We ran transition-state theory on ωB97M-V//r2SCAN+rVV10 on the reaction O-H* + IiPr → O* and (IiPr·H)* (IiPr = 1,3-diisopropylimidazol-2-ylidene) on amorphous Al2O3 with 7.2 OH per nm² (2.22 nm² cell, gas at 10 Pa) (remark: r2SCAN+rVV10 missed its lab check on sticking probabilities; no saddle was found; one patch of a glass that a learned potential made; the path is probably at a poor site; the product can fall back, so it assumes a further step that takes 1 s; the slab has a lower form) and found that its log10 of net reaction events per site per second at 150 °C, disregarding competing reactions is -2.6, its log10 of net reaction events per site per second at 250 °C, disregarding competing reactions is -2.0, its log10 of net reaction events per site per second at 350 °C, disregarding competing reactions is -1.6 and its log10 of net reaction events per site per second at 450 °C, disregarding competing reactions is -2.2. We ran transition-state theory on optB88-vdW//r2SCAN+rVV10 on the reaction Ru(tmm)(CO)3 → Ru(tmm)(CO)2* + CO* (Ru(tmm)(CO)3 = tricarbonyl(trimethylenemethane)ruthenium) at a full inhibitor layer of ethanethiol (bound by EtSH → C2H5S* + ½ H2; 5.0 per nm²) on bare TiN(100) (1.78 nm² cell, gas at 10 Pa) (remark: not checked against measurements; a higher saddle may lie on the way; from a constrained structure, not a true saddle; its electronic state is in doubt; the product can fall back, so it assumes a further step that takes 1 s; with estimated vibrations) and found that its log10 of net reaction events per site per second at 150 °C, disregarding competing reactions is -24.4, its log10 of net reaction events per site per second at 250 °C, disregarding competing reactions is -22.4 and its log10 of net reaction events per site per second at 350 °C, disregarding competing reactions is -20.9. When the reaction Ru(EtCp)2 → Ru(EtCp)* + EtCp* (Ru(EtCp)2 = bis(ethylcyclopentadienyl)ruthenium) on clean (111) surface of copper (0.88 nm² slab cell, gas phase at 10 Pa) is calculated with transition-state theory on r2SCAN+rVV10 (remark: this method missed its lab check on sticking probabilities; crowded by its periodic images; from a constrained structure, not a true saddle; the product can fall back, so it assumes a further step that takes 1 s; with estimated vibrations), the log10 of net reaction events per site per second at 150 °C, disregarding competing reactions is -3.7, the log10 of net reaction events per site per second at 250 °C, disregarding competing reactions is -5.2, the log10 of net reaction events per site per second at 350 °C, disregarding competing reactions is -6.4 and the log10 of net reaction events per site per second at 450 °C, disregarding competing reactions is -7.2. We ran transition-state theory on rev-vdW-DF2//r2SCAN+rVV10 on the reaction MoCl5 → MoCl4* + Cl* on H-terminated Ru(0001) with one H atom in every fcc hollow (1.01 nm² slab cell, gas phase at 10 Pa) (remark: this method missed its lab check on sticking probabilities; another reaction may be faster; crowded by its periodic images; the adsorbed molecule is an ion; the product can fall back, so it assumes a further step that takes 1 s) and found that its log10 of net reaction events per site per second at 150 °C, disregarding competing reactions is -5.9, its log10 of net reaction events per site per second at 250 °C, disregarding competing reactions is -7.2, its log10 of net reaction events per site per second at 350 °C, disregarding competing reactions is -8.1 and its log10 of net reaction events per site per second at 450 °C, disregarding competing reactions is -8.7.